compound	space group	functional	computed band gap [eV]
AgCu2Y6	Immm, #71	DFT-r2SCAN	0.00